## WO2Br adsorbed on W(110)
detailed balance with unit sticking on r²SCAN+rVV10//rev-vdW-DF2 results
remark: the same calculation in rev-vdW-DF2 missed its lab check on binding energies
log10 of the desorption rate constant in s⁻¹ (200 °C): -42.4
log10 of the desorption rate constant in s⁻¹ (300 °C): -31.7
log10 of the desorption rate constant in s⁻¹ (400 °C): -24.3

## CH3NH2 adsorbed on Al/Ni-terminated NiAl(110)
detailed balance with unit sticking on RPBE//rev-vdW-DF2 results
remark: the same calculation in rev-vdW-DF2 missed its lab check on binding energies
log10 of the desorption rate constant in s⁻¹ (200 °C): 11.9
log10 of the desorption rate constant in s⁻¹ (300 °C): 12.6
log10 of the desorption rate constant in s⁻¹ (400 °C): 13.1

## Mo((CH3)3CN)2(N(CH3)2)2 adsorbed on Mo(110)
detailed balance with unit sticking on rev-vdW-DF2 results
remark: this method missed its lab check on binding energies
log10 of the desorption rate constant in s⁻¹ (200 °C): -26.5
log10 of the desorption rate constant in s⁻¹ (300 °C): -17.8
log10 of the desorption rate constant in s⁻¹ (400 °C): -11.6

## AlH₃(N(CH₃)₃) adsorbed on Al-terminated Al₃Ti(110)
detailed balance with unit sticking on rev-vdW-DF2 results
remark: this method missed its lab check on binding energies
log10 of the desorption rate constant in s⁻¹ (200 °C): 2.7
log10 of the desorption rate constant in s⁻¹ (300 °C): 5.3
log10 of the desorption rate constant in s⁻¹ (400 °C): 7.1